Simulation summary

| Crystal | Space group | Case | Functional | S (600 K, doping 1e+18 cm⁻³) [μV/K] | S (600 K, doping 1e+19 cm⁻³) [μV/K] | S (600 K, doping 1e+20 cm⁻³) [μV/K] | S (600 K, doping 1e+21 cm⁻³) [μV/K] |
|---|---|---|---|---|---|---|---|
| Ruddlesden-Popper Ba2PbO4 | I4/mmm | holes | HSE06 + SOC | 811 | 613 | 414 | 215 |